Calculated properties

We ran r²SCAN on Fe7Co (110) (space group #69) (d_slab = 5.9 Å) and found that its magnetic moment per atom is 2.74 μ_B/atom.
We ran r²SCAN on FeNbGe2 (space group #129) and found that its electronic density of states near the Fermi level (within about 0.2 eV) is 0.370 states/eV per atom, its spin polarisation near the Fermi level is -27.36 %, its modulus of rigidity (Hill average) is 86.19 GPa, its polycrystalline Young's modulus (Hill) is 218.2 GPa, its single-crystal elastic constant C11 is 245.4 GPa and its single-crystal elastic constant C12 is 142.3 GPa.